First-principles data

[DFT-r2SCAN] Co diffusion along the Σ5 (210)[001] symmetric tilt grain boundary in fcc Cu (remark: this method missed its lab check): solute segregation energy from the preferred site in bulk copper (negative for binding) = -0.01 eV
[PBEsol on rescaled r2SCAN geometries] Al2Au [No. 225], free-standing (110) slab, 2.97 nm thick,, at 300 K, for charge transport in the [001] direction in a slab of 14 atomic planes (remark: not checked against measurements): ballistic-limit G/W (chemical potential shift Δμ = -0.2 eV) = 24.2 G₀/nm, ballistic-limit G/W (chemical potential shift Δμ = -0.1 eV) = 24.3 G₀/nm, ballistic-limit G/W (chemical potential shift Δμ = +0.1 eV) = 22.6 G₀/nm, ballistic-limit G/W (chemical potential shift Δμ = +0.2 eV) = 21.6 G₀/nm
[optB88-vdW//rev-vdW-DF2] step HF* + O* → OH* + F* on the (100) facet of Ir (remark: the same calculation in rev-vdW-DF2 missed its lab check; no saddle was found on the path; the top lies below the separated reactants or products): energy of the highest point on the proposed path relative to the reactants adsorbed separately = -0.09 eV
[HISS] ZnTe [F-43m], vacancy of Te, net spin 0 μB at charge +2 and 1 μB at charge +1 (remark: one charge is never the lowest (negative U); one vibration describes it poorly; from an extrapolated curve; such barriers missed their lab check, and real ones can be far lower): classical h⁺ capture barrier (CCD curve crossing, q_initial = +1) = 0.16 eV
[r2SCAN+rVV10 on rev-vdW-DF2 geometries] clean Ta(110) single-crystal surface, ordered monolayer of the sulfonic acid C12H26O3S (R-SO3H → RSO3* + ½ H2, R = dodecyl), molecules packed at 3.72 per nm², 2 to a cell (remark: this kind of calculation missed its lab check; such changes were mostly too negative): change in work function after coating (Δφ) = -2.95 eV
[optB88-vdW//rev-vdW-DF2] the reaction H2* → 2 H* on Si-terminated Mo3Si(110) precovered with 8.9 Si per nm², 1.35 nm² cell (remark: not checked against measurements): surface reaction energy ΔE, each adsorbate in its own cell = -0.71 eV
[LAK on r2SCAN geometries] amorphous indium gallium zinc oxide with an atomic ratio of In:Ga:Zn = 2:1:2, O atom (bonded to 1 In and 2 Zn; 3.78 Å from the defect) at an O vacancy holding one H (charge -1; as H on metal; the missing O was bonded to 1 In, 1 Ga and 1 Zn; nearest metals Ga at 1.8 Å, Zn at 1.9 Å, Zn at 2.5 Å, In at 2.7 Å and Ga at 3.6 Å) (remark: such values missed their lab check; a learned potential made the glass; it may ionize in a larger cell; metals trap two of the electrons, and in HSE06 such forms are almost never as stable as charge +1): ¹⁷O quadrupolar coupling constant C_Q = 5.15 MHz
[r2SCAN+rVV10//rev-vdW-DF2] SiHCl3 adsorbed on Si-terminated NiSi2(111) precovered with 8.7 Cl per nm², 1.15 nm² cell (remark: the same calculation in rev-vdW-DF2 missed its lab check on clean surfaces; the surface itself rearranges): adsorption energy (negative values indicate binding) = -0.35 eV, weakening of adsorption relative to the clean surface (positive if weaker) = 0.05 eV
[HSE06 on r2SCAN geometries] InGaZnO4 quenched into the amorphous state at 270 K ps⁻¹, H atom (neighbours Ga at 1.68 Å (which has 2 O), Ga at 1.85 Å (4 O); nearest O at 2.33 and 2.52 Å) at an O vacancy with one H 2.7 Å away (charge -1; as H on metal; the missing O was bonded to 1 In, 1 Ga and 1 Zn; the metals nearest to the vacant site are In at 1.3 Å, Ga at 1.6 Å, Zn at 2.7 Å, In at 3.1 Å and Ga at 3.4 Å) (remark: such values missed their lab check, which had only other elements; a learned potential made the glass; metals trap two of the electrons, and in HSE06 such forms are almost never as stable as charge +1): nuclear quadrupole coupling constant C_Q of ²H = 0.072 MHz, EFG asymmetry parameter η = 0.14
[HSE06 on r2SCAN geometries] amorphous InZnO_x (In/Zn = 1/5), O atom (bonded to 4 Zn; 3.83 Å from the defect) at interstitial H (charge +1; as a hydroxyl; nearest metals Zn at 2.2 Å, Zn at 2.4 Å, Zn at 2.4 Å, Zn at 2.7 Å and In at 2.7 Å) (remark: such values missed their lab check; a learned potential made the glass; includes a lasting rearrangement of the glass; the sign means little, as η is near 1): ¹⁷O quadrupolar coupling constant C_Q = 3.09 MHz
[DFT-r2SCAN] amorphous InGaO_x (In/Ga = 1/5), In atom (bonded to 6 O at 2.08 to 2.57 Å), quenched sample no. 3, free of defects (remark: such values missed their lab check, which had only other elements; a learned potential made the glass): C_Q (e²qQ/h) of ¹¹⁵In = -186 MHz, EFG asymmetry parameter η = 0.61
[HISS] zinc-blende GaAs, N_As–H_i, μ_tot(q = 0) = 1 μB, μ_tot(q = -1) = 0 μB, q = -1 in a metastable atomic configuration (remark: such values missed their lab check): relaxation energy in charge state 0, from the equilibrium geometry of charge state -1 = 0.38 eV, dimensionless Huang–Rhys coupling constant S for the defect relaxing in charge state 0 from its charge -1 geometry = 22, ħΩ (charge 0, 0/-1 configuration coordinate) = 17 meV, relaxation energy in charge state -1, from the equilibrium geometry of charge state 0 = 0.30 eV, dimensionless Huang–Rhys coupling constant S for the defect relaxing in charge state -1 from its charge 0 geometry = 17, ħΩ (charge -1, 0/-1 configuration coordinate) = 17 meV
[r2SCAN with half a core hole] amorphous GaZnO_x (Ga/Zn = 2/1), O atom (neighbours Ga at 1.85 Å (which has 5 O), Zn at 1.93 Å (4 O), Zn at 2.02 Å (4 O)), no defects, quench #5, broadening = 1 eV, energy calibrated to expt. ZnO peak (remark: such values missed their lab check; a learned potential made the glass): O K-edge onset energy (σ = 0.25 Mb) = 532.06 eV, center of mass of the O K-edge XAS spectrum between 528 and 548 eV = 538.84 eV, 1st peak energy in O K-XANES (of 3 peaks) = 534.8 eV, energy position of oxygen K-edge XANES peak 2 of 3 = 540.9 eV, O K-edge XAS peak energy E_peak (3rd of 3) = 543.4 eV
[transition-state theory on r2SCAN+rVV10] (100) surface of Si0.5Ge0.5 in the 2×1 reconstruction with one Cl at each end of every dimer, etch step (*Ge)2SiCl2 → the surface without it + SiCl2(g) (SiCl2 leaving; once the site has reacted with 1 HCl), at the Si that starts bonded to Cl at 2.05, Cl at 2.07, Ge at 2.40 and Ge at 2.41 Å, whose 2.41 Å bond breaks, whose 2.40 Å bond breaks, 1.22 nm² cell (remark: this method missed its lab check on barriers; includes the strain of a crowded layer; one random arrangement of the alloy; the products lie above the transition state; the saddle may be that of another motion): log (base 10) of the elementary rate constant for barrier crossing, in 1/s, at a temperature of 25 °C = -16.0, log (base 10) of the elementary rate constant for barrier crossing, in 1/s, at a temperature of 250 °C = -3.2, log (base 10) of the elementary rate constant for barrier crossing, in 1/s, at a temperature of 600 °C = 3.7
[rev-vdW-DF2] SiHCl2* on CsCl-structured RuSi(110), Ru/Si-terminated, precovered with 7.2 Cl nm⁻², periodic surface cell of 0.97 square nanometres (remark: this method missed its lab check on clean surfaces; the layer rearranges into a higher form than its reference, and a lower one may exist; an adsorbed state may be short-lived): formation energy E_f with respect to gaseous HCl, SiH4 and H2 = -2.12 eV, weakening of adsorption relative to the clean surface (positive if weaker) = 0.99 eV
[HSE06 on r2SCAN geometries] amorphous indium gallium zinc oxide with an atomic ratio of In:Ga:Zn = 1:1:2, Zn atom (bonded to 4 O; 3.62 Å from the defect) at interstitial H (charge -1; as a hydroxyl; nearest metals Zn at 2.5 Å, Zn at 2.5 Å, Zn at 2.7 Å, Ga at 2.8 Å and In at 3.1 Å) (remark: such values missed their lab check; a learned potential made the glass; it may ionize in a larger cell; metals trap two of the electrons, and in HSE06 such forms are almost never as stable as charge +1; includes a lasting rearrangement of the glass): electric quadrupole interaction constant C_Q(⁶⁷Zn) = 20.0 MHz
[PBE0-D3(BJ)//ωB97X-D3(BJ)] gaseous MnCp(C2H4)(CO)2⁻, doublet, in loosely held pieces, anion of: dicarbonyl(cyclopentadienyl)(ethylene)manganese: ΔEel(doublet → quartet) = 0.01 eV
[transition-state theory on RPBE//r2SCAN+rVV10] β-Si3N4(0001) with 6.0 NH2 and 6.0 NH per nm², reaction N-Zr(NMe2)3* + NH3 + NH3 → N-Zr(NH2)(NMe2)2* + HNMe2 + NH3 (co-reactant's ligand exchange; following N-H* + Zr(NMe2)4 → N-Zr(NMe2)3* + HNMe2; the grafted Zr is bonded to one NH and one NH2 of the surface), 1.50 nm² cell (remark: r2SCAN+rVV10 missed its lab check on barriers): common logarithm of the rate coefficient in s⁻¹ for reaction from the adsorbed state at T = 100 °C = -1.1
[r2SCAN+rVV10] Al,Nb-codoped polar orthorhombic HfO2 (Pca2₁) with 6.25% Al and 6.25% Nb on the cation sites, (001) thin film under 0% biaxial strain, one quasirandom Hf28Al2Nb2O64 supercell: mean O charge state from Bader partitioning, positive for electron loss = -1.36 e
[DFT-r2SCAN] amorphous InGaO_x (In/Ga = 2/1), In atom (bonded to 6 O; 3.84 Å from the defect) at an O vacancy holding two H (charge +2; as one H on metal and a hydroxyl; the missing O was bonded to 4 In; nearest metals In at 2.1 Å, In at 2.2 Å, In at 2.5 Å, In at 2.6 Å and Ga at 3.6 Å) (remark: such values missed their lab check, which had only other elements; a learned potential made the glass): C_Q (e²qQ/h) of ¹¹⁵In = -109 MHz, EFG asymmetry parameter η = 0.45
[DFT-HSE06] SnZn2O4 [No. 91], As_O defect, at the 8d position surrounded by 3 Zn and 1 Sn atoms at 2.04 Å on average: minimum As–O interatomic distance in charge state +2 = 1.88 Å, As displacement from the ideal lattice site, charge state +2 = 0.71 Å, minimum As–O interatomic distance in charge state +1 = 1.96 Å, As displacement from the ideal lattice site, charge state +1 = 0.65 Å, minimum As–Zn interatomic distance in charge state 0 = 2.31 Å, As displacement from the ideal lattice site, charge state 0 = 0.39 Å
[r2SCAN-D4/SMD//B3LYP-D4] aqueous Si–H hydrolysis on silicon with H3PO4 as promoter (cluster model: Si(SiH3)(OH)2-H), with 3 extra explicit water molecules and 1 M etchant, via an associative route (remark: this method missed its lab check; the change with temperature is unreliable): base-10 logarithm of the per-bond Eyring rate in s⁻¹ at 80 °C and an etchant concentration of 1 mol L⁻¹ = 0.4, base-10 logarithm of the per-bond Eyring rate in s⁻¹ at 160 °C and an etchant concentration of 1 mol L⁻¹ = 0.8
[optB88-vdW//rev-vdW-DF2] reaction Al(CH3)2Cl* → Al(CH3)2* + Cl* on Al-terminated θ-CuAl2(001) precovered with 2.2 dmap per nm², 1.83 nm² cell, dmap: 1-dimethylamino-2-propoxide (remark: the same calculation in rev-vdW-DF2 missed its lab check on clean surfaces' barriers; the surface itself rearranges; getting through the layer probably has a higher barrier; it binds differently on the clean surface; the clean surface's cell may differ in width): difference in gas-referenced transition-state energy between the covered and clean surfaces (covered − clean) = -0.17 eV
[DFT-r2SCAN] CoAl [Pm-3m], in biaxial tension in (111), equal strains in the plane, free along its normal (remark: run without spin, though a magnetic state lies lower at the highest stress): tension-positive in-plane direct stress along [1-10] at the highest stress reached = 37.2 GPa, in-plane normal stress σ ⊥ [1-10] at σ_max (+ for tension) = 37.2 GPa, minimum Co–Al distance at maximum stress among atoms that are neighbors in the unstrained crystal = 2.34 Å, longest Co-Al distance at maximum stress among pairs that are neighbours in the undeformed lattice = 2.87 Å, d_min(Co–Co) at peak stress (neighbor pairs of the unstrained lattice) = 3.17 Å, longest Co–Co bond length at peak stress (bonds as defined in the unstrained crystal) = 3.17 Å